DFT (r2SCAN) predicts that the actinium ruthenium iridium silicide AcRuIrSi2 in I-4m2, #119 has a shortest Ir–Si distance of 2.39 angstrom, a shortest Ru–Si distance of 2.39 angstrom and a shortest Ac–Si distance of 3.35 angstrom. DFT (r2SCAN) gives the palladium bismuth telluride Pd7Bi2Te2 in C2/m, #12 a shortest Pd–Te distance of 2.60 angstrom and a shortest Pd–Bi distance of 2.71 angstrom. DFT (r2SCAN) predicts that ScCoGa in P63/mmc has a shortest Co–Ga distance of 2.45 angstrom and a shortest Sc–Ga distance of 2.88 angstrom. DFT (r2SCAN) gives intermetallic TiNb3 in P4/mmm, #123 a distance between nearest niobium atoms of 2.85 angstrom and a shortest Ti–Nb distance of 2.85 angstrom.